formula	space group	functional	result
Mn(N₂H₅)₂(SO₄)₂	P-1	r2SCAN+U+rVV10	per-atom electron population of the occupied Mn(3d) states 5.2; DOS-weighted average of E − E_VBM over occupied Mn 3d states -2.29 eV; per-atom electron population of the occupied N(2p) states 3.8; DOS-weighted average of E − E_VBM over occupied N 2p states -7.47 eV; per-atom electron population of the occupied H(1s) states 0.4; DOS-weighted average of E − E_VBM over occupied H 1s states -8.27 eV
ZrRh₂Pt₈	C2/m	r2SCAN meta-GGA	per-atom electron population of the occupied Zr(4d) states 2.9; barycentre of the filled part of the Zr 4d band referenced to the Fermi energy -3.70 eV; per-atom electron population of the occupied Rh(4d) states 8.2; barycentre of the filled part of the Rh 4d band referenced to the Fermi energy -2.60 eV; per-atom electron population of the occupied Pt(5d) states 8.9; barycentre of the filled part of the Pt 5d band referenced to the Fermi energy -3.52 eV
Pd2PtBi4	R-3m	r2SCAN meta-GGA	per-atom electron population of the occupied Pd(4d) states 9.3; barycentre of the filled part of the Pd 4d band referenced to the Fermi energy -3.15 eV; per-atom electron population of the occupied Pt(5d) states 9.1; barycentre of the filled part of the Pt 5d band referenced to the Fermi energy -3.16 eV; per-atom electron population of the occupied Bi(6s) states 1.9; barycentre of the filled part of the Bi 6s band referenced to the Fermi energy -10.99 eV
Tl5AgI4Br2	Amm2	r2SCAN+rVV10	per-atom electron population of the occupied Tl(6s) states 1.9; DOS-weighted average of E − E_VBM over occupied Tl 6s states -4.39 eV; per-atom electron population of the occupied Tl(6p) states 0.9; per-atom electron population of the occupied Ag(4d) states 9.9; DOS-weighted average of E − E_VBM over occupied Ag 4d states -2.94 eV; per-atom electron population of the occupied I(5p) states 5.3
La2Ag2In	P4/mbm	r2SCAN meta-GGA	per-atom electron population of the occupied In(5s) states 1.3; barycentre of the filled part of the In 5s band referenced to the Fermi energy -5.29 eV; per-atom electron population of the occupied In(5p) states 2.3; barycentre of the filled part of the In 5p band referenced to the Fermi energy -1.51 eV
LaPd9Sn2	P4/mmm	r2SCAN meta-GGA	per-atom electron population of the occupied Sn(5s) states 1.4; barycentre of the filled part of the Sn 5s band referenced to the Fermi energy -7.71 eV; per-atom electron population of the occupied Sn(5p) states 2.3; barycentre of the filled part of the Sn 5p band referenced to the Fermi energy -4.43 eV
K₃Si(NO₃)F₆	P6₃/mmc	r2SCAN meta-GGA	per-atom electron population of the occupied O(2p) states 4.5; DOS-weighted average of E − E_VBM over occupied O 2p states -2.94 eV; per-atom electron population of the occupied F(2p) states 5.7; DOS-weighted average of E − E_VBM over occupied F 2p states -3.84 eV
KSr₂RuO₅	Immm	r2SCAN meta-GGA	per-atom electron population of the occupied K(3p) states 6.0; DOS-weighted average of E − E_VBM over occupied K 3p states -12.55 eV; per-atom electron population of the occupied Ru(4d) states 5.6; DOS-weighted average of E − E_VBM over occupied Ru 4d states -3.99 eV; per-atom electron population of the occupied O(2p) states 5.1; DOS-weighted average of E − E_VBM over occupied O 2p states -2.21 eV